The 193Ir Mössbauer effect in SnIrTi [F-43m, cubic] was studied in r2SCAN meta-GGA, where its Ir isomer shift δ (vs. Ir metal) equals 1.12 mm/s and its ΔE_Q(Ir) equals 0.00 mm/s.
Within r²SCAN with spin–orbit coupling, ScYN2 [R-3m, rhombohedral] is found to have a spin splitting of the valence band of 0.00 meV, a spin-splitting coefficient α_VB of 0.00 eV Å, a magnitude of the conduction-band spin splitting of 0.00 meV and a spin-splitting parameter α of the conduction band of 0.00 eV Å.
Bi3Pr5 [P6_3/mcm, hexagonal] was studied in r²SCAN+rVV10, where its DOS(E_F) (with SOC) equals 0.83 per eV per atom.
C12H10Cl2HgN2 [P-1, triclinic] was studied in r²SCAN+rVV10, where its nearest-neighbour H–C distance equals 1.08 Å, its nearest-neighbour N–C distance equals 1.28 Å, its nearest-neighbour N–Hg distance equals 2.32 Å, its nearest-neighbour Hg–Cl distance equals 2.44 Å and its nearest-neighbour H–Cl distance equals 2.66 Å.
TiNbO4 [P-1] was studied in HSE06 hybrid DFT, where its calculated E_g (direct) equals 2.00 eV.
Al6CuPdBa2 [R-3m, rhombohedral] was studied in r2SCAN meta-GGA, where its Ba 5p orbital occupancy per atom equals 5.9, its centre of gravity of the occupied Ba 5p states with respect to the Fermi energy equals -13.95 eV, its Pd 4d orbital occupancy per atom equals 9.4, its centre of gravity of the occupied Pd 4d states with respect to the Fermi energy equals -4.54 eV, its Cu 3d orbital occupancy per atom equals 9.7 and its centre of gravity of the occupied Cu 3d states with respect to the Fermi energy equals -3.50 eV.
Within r2SCAN meta-GGA, TlCu2O2(SeO4)2 [C2/m] is found to have a bulk modulus B_0 of 24 GPa.
Within r2SCAN meta-GGA, LaY2Mg [P4/mmm] is found to have a V/N of 32 Å³/atom.
Within r²SCAN+U, KGeWO5 [C2/c, monoclinic] is found to have an effective mass of holes at 17° to the bc-plane normal of 4.4 mₑ, an effective hole mass along a direction tilted 17° from the c axis of 5.8 mₑ and a hole eff. mass (b direction) of 12 mₑ.
PtCu2CsCl8 [R-3, rhombohedral] was studied in r²SCAN+rVV10, where its nearest-neighbour Cu–Cl distance equals 2.18 Å, its nearest-neighbour Pt–Cl distance equals 2.35 Å and its nearest-neighbour Cs–Cl distance equals 3.59 Å.
Within r²SCAN+rVV10, FrVP2S7 [C2] is found to have a V/N of 25 Å³/atom.
Within r2SCAN meta-GGA, AlTi2HfN [P4/mmm, tetragonal] is found to have a magnetic moment of 0.0 μ_B/atom.
LaY3Rh4 [R-3m] was studied in r2SCAN meta-GGA, where its enthalpy of formation equals -0.8 eV/atom.
Within r2SCAN meta-GGA, Ti5MnGa2 [I4/mmm] is found to have a bare Drude plasma energy of 2.93 eV, a smallest principal value of unscreened ħω_p of 2.31 eV, a ħω of the lowest plasmon of 16.79 eV, a solar absorptance of an opaque sample of 44 %, a visible light transmittance of a 10 nm film of 20 % and a spectral width of the hyperbolic regime of 0.00 eV.
Within r2SCAN meta-GGA, half-Heusler SnPdTi is found to have an effective mass of electrons of 1.00 mₑ.
RhLiK2Cl6 [P-3m1, trigonal] was studied in r²SCAN with spin–orbit coupling, where its spin splitting of the valence band equals 0.00 meV, its spin-splitting coefficient α_VB equals 0.00 eV Å, its magnitude of the conduction-band spin splitting equals 0.00 meV and its spin-splitting parameter α of the conduction band equals 0.00 eV Å.